According to r²SCAN+rVV10, triclinic MoO<sub>3</sub>Cl (P1) has an electron mass (along b) of 0.25 m_e and an electron mass (along a) of 0.35 m_e. According to r²SCAN+rVV10, BaSe2S (Cc) has an electron mass (at 22° from [101]) of 0.75 m_e, an electron mass (along b) of 2.1 m_e and an electron mass (at 6° from [10−1]) of 3.4 m_e. At the r²SCAN level, monoclinic ZrCu<sub>2</sub>TeSe<sub>2</sub> (C2/m) shows an electron mass (along b) of 0.40 m_e, an electron mass (at 16° from the normal to the bc plane) of 1.1 m_e and an electron mass (at 16° from c) of 4.5 m_e. According to r²SCAN, monoclinic PbLiRbO<sub>3</sub> (P2<sub>1</sub>/m) has an electron mass (along b) of 0.41 m_e, an electron mass (at 12° from [101]) of 0.44 m_e and an electron mass (at 10° from [10−1]) of 0.65 m_e.